Simulation summary

crystal & space group & system & functional & remark & result \\
\hline
pseudomorphic Re overlayer on Al(100) & - & 2 monolayers & r2SCAN+rVV10 & - & work function 4.44 eV; shortest distance from the first layer to substrate Al 2.71 Å; magnitude of the top layer's Hirshfeld spin moment per atom 0.00 μB; top layer's d-band centre relative to the Fermi level -0.67 eV \\
NiSi2 & Fm-3m & free-standing 1.14 nm thick (110) film, 6 atomic layers & RPBE on rescaled r2SCAN geometries & this method missed its lab check on elements' work functions & work function 4.49 eV \\
S-covered Mo(100) at a coverage of 10.1 S atoms/nm², starting from the clean surface & - & 0.79 nm² cell & r2SCAN+rVV10 & r2SCAN+rVV10's magnetism here may be an artefact; this method missed its lab check on level shifts & work function 4.75 eV; change in work function from the unmodified surface 0.60 eV \\
atomic fluorine adsorbed as a layer on W(110) & - & 1.14 nm² cell & rev-vdW-DF2 & - & work function (0.9 per nm²) 5.08 eV; mean Bader charge per adsorbate (0.9 per nm²) -0.71 e; work function (2.6 per nm²) 5.21 eV; mean Bader charge per adsorbate (2.6 per nm²) -0.70 e; work function (5.3 per nm²) 5.38 eV; mean Bader charge per adsorbate (5.3 per nm²) -0.70 e \\
adlayer of tmeda on Al/Co-terminated CoAl(110) & - & 1.6 nm² cell, tmeda: tetramethylethylenediamine & rev-vdW-DF2 & at best metastable in rev-vdW-DF2 & work function (2.5 per nm²) 3.07 eV; mean Bader charge per adsorbate (2.5 per nm²) -0.09 e \\
rearranged form of bare C54-TiSi2(001) & - & 1.57 nm² cell & RPBE//r2SCAN+rVV10 & - & work function 4.30 eV \\
bare Ru(0001) & - & full inhibitor layer of phenylphosphonic acid (bound by PhPO3H2 → PC6H6O3* + ½ H2), 1.57 nm² cell, 1.9 molecules per nm² & r2SCAN+rVV10 & - & work function 3.63 eV \\
CH3O adlayer on Si-terminated MnP-type RhSi(011) (b < a < c) & - & 1.58 nm² cell & rev-vdW-DF2 & the surface itself rearranges; may be far too high, as forms that rebuild the surface were set aside & work function (10.7 per nm²) 3.12 eV; mean Bader charge per adsorbate (10.7 per nm²) -0.79 e; work function (11.4 per nm²) 3.19 eV; mean Bader charge per adsorbate (11.4 per nm²) -0.79 e; work function (12.0 per nm²) 2.97 eV; mean Bader charge per adsorbate (12.0 per nm²) -0.79 e \\
overlayer of C6H6 on Si-terminated Mo5Si3(110) & - & 1.01 nm² cell & rev-vdW-DF2 & - & work function (4.0 per nm²) 4.10 eV; mean Bader charge per adsorbate (4.0 per nm²) -0.37 e \\
initially bare Cu(100), after adsorbing 3.9 I per nm² & - & 1.01 nm² cell & r2SCAN+rVV10 & this method missed its lab check on level shifts & work function 4.47 eV; change in work function from the unmodified surface -0.13 eV \\
surface-bound CO on the (111) facet of nickel & - & 0.85 nm² cell & rev-vdW-DF2 & the surface itself rearranges; a forced packing, past saturation & work function (16.5 per nm²) 7.01 eV; mean Bader charge per adsorbate (16.5 per nm²) -0.24 e \\
nickel monosilicide (NiSi) & Pnma & suspended (100)-oriented film, 3.07 nm in thickness,, 48 atomic layers, both faces Si-terminated and cut 0.87 Å above the next Ni layer & DFT (r2SCAN) & this method missed its lab check on elements' work functions & work function 4.92 eV \\
N(CH3)2 adsorbed on Al/Ni-terminated NiAl(110) & - & 0.94 nm² cell & rev-vdW-DF2 & - & work function (4.3 per nm²) 3.81 eV; mean Bader charge per adsorbate (4.3 per nm²) -0.71 e; work function (5.3 per nm²) 3.78 eV; mean Bader charge per adsorbate (5.3 per nm²) -0.78 e \\
TiN(111), with a full layer of O in the places of the next N, after adsorbing 19.4 F per nm² & - & 0.93 nm² cell & r2SCAN+rVV10 & a rebuilt layer, which a real surface needn't reach & work function 7.29 eV; change in work function from the unmodified surface 1.66 eV \\
scandium trialuminide (Al3Sc) & Pm-3m & suspended (111)-oriented film, 1.89 nm in thickness,, 8 atomic layers, with 3.5 H atoms/nm² adsorbed in an ordered layer on the top face & RPBE on rescaled r2SCAN geometries & this method missed its lab check on elements' work functions & work function (mean of the top and bottom faces) 4.11 eV \\
I adlayer on the Si-terminated NbSi2(10-12) surface & - & 1.53 nm² cell & rev-vdW-DF2 & the surface itself rearranges; at best metastable in rev-vdW-DF2 & work function (8.5 per nm²) 5.15 eV; mean Bader charge per adsorbate (8.5 per nm²) -0.34 e \\
platinum (Pt) & Fm-3m & freestanding NW (wire axis ∥ [110], D = 1.72 nm), 43 atoms per repeat & DFT-PBEsol & this method missed its lab check on elements' work functions & work function 5.64 eV \\
metallic rhodium (Rh) & Fm-3m & freestanding NW (wire axis ∥ [100], D = 1.21 nm), 32 atoms per repeat & RPBE on rescaled r2SCAN geometries & this method missed its lab check on elements' work functions & work function 4.40 eV \\
cobalt metal (Co) & P63/mmc & freestanding NW (wire axis ∥ [10-10], D = 0.86 nm), 24 atoms per repeat & r2SCAN on rescaled PBEsol geometries & this method missed its lab check on elements' work functions & work function 4.37 eV \\
moly disilicide (MoSi2) & I4/mmm & suspended (110)-oriented film, 0.68 nm in thickness,, 3 atomic layers, with 5.6 O atoms/nm² adsorbed in an ordered layer on the top face & RPBE on rescaled r2SCAN geometries & this method missed its lab check on elements' work functions & work function (mean of the top and bottom faces) 4.33 eV \\
single Ca atom on freestanding pristine monolayer TaS2 in the 1H phase & - & where it lands, in a periodic sheet of 48 atoms & rev-vdW-DF2 & - & work function (on the atom's side) 4.55 eV \\
adsorbed NH on Si-terminated PtSi(011), with lattice axes ordered b < a < c & - & 1.58 nm² cell & rev-vdW-DF2 & the surface itself rearranges; at best metastable in rev-vdW-DF2; lies above a mixture of thinner and denser layers in rev-vdW-DF2 & work function (11.4 per nm²) 4.46 eV; mean Bader charge per adsorbate (11.4 per nm²) -1.21 e; work function (12.0 per nm²) 4.52 eV; mean Bader charge per adsorbate (12.0 per nm²) -1.19 e \\
one Bi atom on free-standing monolayer 1T-TiS2 with one S vacancy in the upper face & - & where it lands from above, in a periodic sheet of 47 atoms & r2SCAN+rVV10 & - & work function (on the atom's side) 5.34 eV \\
pseudomorphic Re overlayer on Nb(100) & - & 1 monolayer & r2SCAN+rVV10 & - & work function 4.22 eV; shortest distance from the first layer to substrate Nb 2.63 Å; Bader charge per atom of the first layer -0.88 e; magnitude of the top layer's Hirshfeld spin moment per atom 0.00 μB; top layer's d-band centre relative to the Fermi level -0.21 eV \\
Cl-covered Ag(100) at a coverage of 18.1 Cl atoms/nm², starting from the clean surface & - & 1.33 nm² cell & RPBE//r2SCAN+rVV10 & a rebuilt layer, which a real surface needn't reach; r2SCAN+rVV10 missed its lab check on level shifts & work function 6.12 eV; change in work function from the unmodified surface 2.07 eV \\
surface-bound CH on the (211) facet of iridium & - & 1.09 nm² cell & rev-vdW-DF2 & - & work function (7.3 per nm²) 4.50 eV; mean Bader charge per adsorbate (7.3 per nm²) -0.35 e; work function (9.1 per nm²) 4.20 eV; mean Bader charge per adsorbate (9.1 per nm²) -0.32 e; work function (11.0 per nm²) 3.88 eV; mean Bader charge per adsorbate (11.0 per nm²) -0.30 e \\
pseudomorphic Ir overlayer on V(100) & - & 1 monolayer & r2SCAN+rVV10 & the slab's magnetism may be an artefact & work function 4.63 eV; shortest distance from the first layer to substrate V 2.48 Å; Bader charge per atom of the first layer -0.95 e; magnitude of the top layer's Hirshfeld spin moment per atom 0.00 μB; top layer's d-band centre relative to the Fermi level -2.30 eV \\
columbium (Nb) & Im-3m & suspended (100)-oriented film, 1.16 nm in thickness,, 7 atomic layers & RPBE on rescaled r2SCAN geometries & this method missed its lab check on elements' work functions & work function 3.36 eV \\
initially bare Al(111), after adsorbing 4.8 I per nm² & - & 0.83 nm² cell & rev-vdW-DF2//r2SCAN+rVV10 & r2SCAN+rVV10 missed its lab check on level shifts & work function 5.06 eV; change in work function from the unmodified surface 0.82 eV \\
C6H6 adlayer/β-Mo2N(001) (Mo/N-terminated) & - & 1.08 nm² cell & rev-vdW-DF2 & at best metastable in rev-vdW-DF2 & work function (2.8 per nm²) 3.74 eV; mean Bader charge per adsorbate (2.8 per nm²) -0.83 e \\
an adlayer of C6H6 on Al-terminated γ-TiAl(110) & - & 1.37 nm² cell & rev-vdW-DF2 & - & work function (0.7 per nm²) 4.04 eV; mean Bader charge per adsorbate (0.7 per nm²) -0.04 e; work function (1.5 per nm²) 3.92 eV; mean Bader charge per adsorbate (1.5 per nm²) -0.05 e; work function (2.2 per nm²) 3.87 eV; mean Bader charge per adsorbate (2.2 per nm²) -0.05 e \\
F-covered Ti5Si3(0001) surface with Si/Ti termination (atomic F adlayer) & - & 1.44 nm² cell & rev-vdW-DF2 & the surface itself rearranges & work function (14.6 per nm²) 6.14 eV; mean Bader charge per adsorbate (14.6 per nm²) -0.78 e \\